Simulation summary

Formula & System & Theory & Remark & Thermodynamic threshold energy at 0 K [eV] \\
\hline
polar dissociation of an isolated AsO(OH)$_2$ molecule to AsO(OH)⁺ and OH⁻ by electron impact & - & r2SCAN-D4//ωB97X-D3(BJ) & not checked against measurements & 10.49 \\
gas-phase dissociative electron attachment e⁻ + AlCl(SMe) → Al(SMe)⁻ + Cl & - & r2SCAN-D4//ωB97X-D3(BJ) & not checked against measurements & 3.10 \\
Al(NH$_2$)⁺ + H + 2e⁻ channel in electron ionization of gaseous AlH(NH$_2$) & - & CCSD(T)//ωB97X-D3(BJ) & not checked against measurements & 10.22 \\
the gas-phase dissociative electron attachment e⁻ + NbI → Nb + I⁻ & - & CCSD(T)//ωB97X-D3(BJ) & not checked against measurements & 0.22 \\
gas-phase ion-pair dissociation e⁻ + GaHI$_2$ → GaI$_2$⁺ + H⁻ + e⁻ & - & B2GP-PLYP-D3(BJ)//ωB97X-D3(BJ) & not checked against measurements & 9.75 \\
gas-phase dissociative ionization e⁻ + Mo(cod) → Mo⁺ + cod + 2 e⁻ & cod: 1,5-cyclooctadiene & PBE0-D3(BJ)//ωB97X-D3(BJ) & not checked against measurements & 8.96 \\
gas-phase dissociative ionization e⁻ + MoCp(allyl) → MoCp + allyl⁺ + 2 e⁻ & - & PBE0-D3(BJ)//ωB97X-D3(BJ) & not checked against measurements; a ground state's spin is unsure & 11.80 \\
dissociative electron attachment to gas-phase NH$_2$ yielding NH⁻ + H & - & PBE0-D3(BJ)//ωB97X-D3(BJ) & not checked against measurements & 3.68 \\
gas-phase negative ion formation via e⁻ + MgClBr → MgCl + Br⁻ & - & CCSD(T)//ωB97X-D3(BJ) & not checked against measurements & 0.85 \\
the gas-phase dissociative electron attachment e⁻ + RuH2Cl → RuH2⁻ + Cl & - & PBE0-D3(BJ)//ωB97X-D3(BJ) & not checked against measurements; a species has a lower, rearranged form & 2.51 \\
dissociative ionization of gaseous ReF$_4$ into ReF$_3$ + F⁺ + 2 e⁻ by electron impact & - & ωB97M-V//ωB97X-D3(BJ) & not checked against measurements & 21.99 \\
gas-phase DEA channel BF$_3$(py) + e⁻ → F⁻ + BF$_2$(py) & py: pyridine & PBE0-D3(BJ)//ωB97X-D3(BJ) & not checked against measurements & 2.33 \\